[ωB97M-V//ωB97X-D3(BJ)] gaseous Rh(iPr-amd)(C2H4), name: (N,N'-diisopropylacetamidinato)(ethylene)rhodium: rhodium 4d content of the orbital containing the added electron in the relaxed negative ion = 72 %, rhodium 5s content of the orbital containing the added electron in the relaxed negative ion = 17 %, carbon 2p content of the orbital containing the added electron in the relaxed negative ion = 8 %, root-mean-square radius of the excess electron's orbital at the optimized anion geometry = 1.4 Å